We ran PBE+D3(BJ) on an atomically thin sheet of monoclinic silver fluorosulfate in C2/m (1L) and found that its E_vac − E_VBM is 6.79 eV.
When the (001) surface of In2O3 in C2/c (5.3 Å film) is calculated with r2SCAN, the E_vac − E_VBM is 7.01 eV. In the lab, In2O3 (Ia-3) shows an ionisation energy of 8.15 eV.
When a sheet of MoSeTe in P63mc (1 layer) is calculated with LDA+SOC (remark: doubtful), the E_vac − E_VBM is 4.93 eV.
When a (11-20)-oriented surface of trigonal Ga3AsSb2 in P3m1 (8.5 Å thick layer) is calculated with PBEsol, the E_vac − E_VBM is 4.66 eV.
When a (10-10)-oriented surface of wurtzite gallium phosphide (6.6 Å thick layer) is calculated with PBEsol, the E_vac − E_VBM is 5.30 eV. Experiment gives GaP (F-43m) an ionisation energy of 6.05 eV.
We ran HSE06@PBE on an atomically thin sheet of BiSbSe2Te and found that its E_vac − E_VBM is 5.76 eV.
When the (11-20) surface of Ga2AlP3 in P3m1 (5.8 Å film) is calculated with PBEsol, the E_vac − E_VBM is 5.57 eV.
We ran WC on a (001)-oriented surface of orthorhombic gallium dichloride in Pnna (14.2 Å thick layer) and found that its E_vac − E_VBM is 6.81 eV.
When a (11-20)-oriented surface of CuPt-ordered Ga2PAs in R3m (5.9 Å thick layer) is calculated with revPBE, the E_vac − E_VBM is 5.15 eV.
We ran MS2 on the (010) surface of NaNO2 in Imm2 (8.1 Å film) and found that its E_vac − E_VBM is 6.55 eV.
When the (010) surface of MgZnO2 in Pmmn (8.5 Å film) is calculated with revPBE+D3(BJ), the E_vac − E_VBM is 5.06 eV.
When a sheet of MoSSe in P-3m1 (3 layers) is calculated with PBEsol (remark: doubtful), the E_vac − E_VBM is 4.54 eV.